Calculated properties

MnNi$_{7}$ (R$\bar{3}$m), on the lattice of MnPd7 by PBEsol => net magnetic moment μ 0.50 μ_B/atom
CaMoO$_{4}$ (calcium molybdenum oxide) (P4/nbm) by PBEsol => median optical transition energy 7.039 eV